{"formula": "NiNb2", "sg": "I4/mcm", "case": "Mo atom occupying a Nb lattice site, 1 of 16 replaced", "xc": "DFT-PBEsol", "density of states within about 0.4 eV of the Fermi level [states/eV per atom]": 1.053}